Calculated properties

HSE06 gives a zinc substitutional on gallium next to an aluminum substitutional on gallium in β-Ga<sub>2</sub>O<sub>3</sub> (C2/m, no. 12) (charge +1, spin 1, on the Ga site with 4 O at a mean 1.84 Å and the Ga site with 6 O at a mean 2.00 Å, about C1 symmetry, nucleus: Zn with 4 O at 1.85 to 2.02 Å, part of the defect, 2.02 Å from the atom with the most spin) (remark: the isotropic part lacks core polarization) a smallest-magnitude principal value of the ⁶⁷Zn hyperfine tensor of -10.9 MHz, a middle ⁶⁷Zn A-tensor principal value (ordered by magnitude) of -12.5 MHz and a ⁶⁷Zn HFC tensor eigenvalue of greatest magnitude of -13.2 MHz.